DFT results

At the DFT-r2SCAN level, Wadsley–Roth Nb$_9$VO$_{25}$ (remark: has imaginary modes) shows an electronic permittivity of 5.30, a refractive index of 2.30, a birefringence of 0.030, a reflectance below the gap of 0.156, an electronic polarisability of 66.9 Å³ per formula unit and a highest polar longitudinal frequency of 1004 cm-1. At the DFT-r2SCAN level, Sr2Sn3O8 in C2/m shows an electronic permittivity of 3.41, an ionic permittivity of 5.42, a refractive index of 1.85, a birefringence of 0.121, a reflectance below the gap of 0.089 and an electronic polarisability of 20.7 Å³ per formula unit.